Computed values

MnHfC (P6̄2m), -2.4% biaxial strain in the (0001) plane, other dimensions held
functional: LDA
theoretical energy gap: 0.00 eV

Pt₂CoSc₃ (P4/mmm), at 12 GPa
functional: GGA-PBEsol
change in cell volume: -6.985 %